{"formula": "V_S–NH complex near the a-Al2O3/monolayer MoS2 interface", "case": "1L-MoS2 side of interface 1, defect-interface separation 1.5 Å", "xc": "TASK", "remark": "one site in one model; shallow levels aren't counted; the passivant doesn't stay bonded at the defect", "stable charge with the Fermi level at the VBM of monolayer MoS2 [e]": 2, "stable charge with the Fermi level at the CBM of monolayer MoS2 [e]": 0.00}
{"formula": "(V_S + F) complex near the h-BN/monolayer-MoS2 interface", "case": "1L-MoS2 side of interface 1, defect-interface separation 1.5 Å", "xc": "HSE06+D3(BJ)", "remark": "one site in one model; shallow levels aren't counted; includes a wider rearrangement of the stack", "stable charge with the Fermi level at the VBM of monolayer MoS2 [e]": 1, "stable charge with the Fermi level at the CBM of monolayer MoS2 [e]": -1}